DFT results

We ran HISS on Si on Hf's site near the interface of monoclinic HfO2(001) on amorphous SiO2 (3.9 Å into the monoclinic HfO₂ layer from interface 1, 7-fold coordinated by O) (remark: one site in one model; the same calculation in HSE06 missed its lab check) and found that its effective correlation energy U (charge -1) is 0.06 eV.